DFT results

crystal & system & theory & remark & result \\
\hline
antiparallel bilayer of H-WTe2 in AbA CbC stacking & stacking written from the bottom layer up, anion sites capitalized & HSE06-D3(BJ) on r2SCAN+rVV10 geometries & not checked against measurements; sensitive to the layer spacing, which this method didn't relax & energy relative to AbA BaB stacking 77.55 meV per unit cell \\
zinc- and silicon-codoped wurtzite Al$_{0.67}$Sc$_{0.33}$N, with 2.08% and 2.08% of cation sites occupied, respectively & zero external stress, single Al$_{30}$Sc$_{16}$SiZnN$_{48}$ SQS cell, concerted ferroelectric switching via layered hexagonal geometry & PBEsol & not checked against measurements & switching barrier 58.0 meV per formula unit; energy of the reversed state relative to the start, with the dopants left in place 7.2 meV per formula unit; spontaneous polarization (half the charge switched along c) 109.5 μC/cm² \\
GaAs(110) with 1 ML OH atop surface Ga and 1 ML H atop surface As (one per site) & band of the Ga-O stretch of OH bonded to Ga (5 modes per cell) at the reacting site before the step O-H* + MoO2Cl2 → O-MoO2Cl* + HCl, lateral cell size 1.4 nm² & r2SCAN+rVV10 & - & mean length of the stretching bonds 1.823 Å; Cartesian force constant between the bond's two atoms (along the bond) 17.1 eV/Å² \\
gas-phase dissociation SeMe(NHtBu) → Se(NHtBu) + CH3 & - & B2GP-PLYP-D3(BJ)//ωB97X-D3(BJ) & not checked against measurements & bond dissociation energy at 0 K 2.17 eV \\